Calculated properties

When Ti2TaC (titanium tantalum carbide) (P6_3/mmc) (20 GPa) is calculated with r²SCAN, the density of states within about 0.2 eV of the Fermi level is 0.770 states/eV per atom. We ran PBEsol on CsAuF4 (cesium gold fluoride) (P4/mmm) and found that its density of states within about 0.2 eV of the Fermi level is 0.162 states/eV per atom. When Hf3 N1 Sb1 (Pm-3m) is calculated with PBEsol, the density of states within about 0.2 eV of the Fermi level is 1.359 states/eV per atom. We ran r²SCAN on SrMgPt2Si2 (P-3m1) and found that its density of states within about 0.2 eV of the Fermi level is 0.350 states/eV per atom. We ran LDA on RuRh2Ga3 intermetallic (P4/mmm) and found that its density of states within about 0.2 eV of the Fermi level is 0.310 states/eV per atom. When Ba2LuWO6 (barium lutetium tungsten oxide) (P4/mmm) (uniaxially strained by -2% along [100]) is calculated with MVS, the density of states within about 0.2 eV of the Fermi level is 0.135 states/eV per atom. We ran r²SCAN on Ag4Al3 intermetallic (I4mm) (+2.4% equibiaxial strain in (001)) and found that its density of states within about 0.2 eV of the Fermi level is 0.395 states/eV per atom and its mean in-plane stress, positive in tension is 1.631 GPa. When LaY4 intermetallic (I4/m) is calculated with r²SCAN, the density of states within about 0.2 eV of the Fermi level is 1.627 states/eV per atom, the shear modulus (Hill average) is 16.78 GPa, the Young's modulus (Hill average) is 43.47 GPa, the energy relative to the R-3m structure is 9.75 meV/atom, the Poisson's ratio (Hill average) is 0.295 and the longitudinal speed of sound in a polycrystal is 3.465 km/s.